Simulation summary

## AgNiCl3 (#148)
r2SCAN results
magnetization M: 0.0 Bohr magnetons per atom